Q: What does MACE-MPA-0 (machine-learned potential) give for BaGaMg [No. 129]?
A: The bulk modulus K is 24 GPa.

Q: What does r2SCAN+rVV10 give for NiTe$_{4}$V$_{2}$ [No. 12] (remark: doubtful: it includes the strain energy of another functional's geometry)?
A: The E$_{form}$ is -0.3 eV atom⁻¹.

Task: estimate the DFT-PBEsol result for BeCd3S4 [P-43m] (+1% biaxial strain in the (001) plane, other dimensions held).
Answer: energy relative to the unstrained structure 1.592 meV atom⁻¹ and direction-averaged in-plane stress σ$_{ip}$ (positive for tension) 1.423 GPa

Q: What does DFT-PBEsol give for Be2Cd2ZnHgS6 [Cm] (+1.5% shear strain between [100] and [010]) (remark: without LO-TO splitting)?
A: The highest optical phonon frequency at Γ is 599 cm⁻¹.

Q: What does DFT-HSE06 give for NiO [No. 166] (-2.25% uniaxial strain along [11-20])?
A: The net spin moment is 0.0 μ_B/atom.

Q: What does optB86b-vdW give for Al$_{2}$CaO$_{4}$ [No. 11] (-2.4% uniaxial strain along [100])?
A: The calculated E$_{gap}$ is 5.0 eV.

Q: What does DFT-PBEsol give for NiGe [I41/amd]?
A: The in-plane ρλ product is 7.439 10⁻¹⁶ Ω m² and the product of resistivity and electron mean free path along the c direction is 8.363 10⁻¹⁶ Ω m².

Q: What does DFT (LDA) give for ordered In$_{0.2}$Al$_{0.8}$Sb [No. 119]?
A: The volume is 29 Å³ per atom.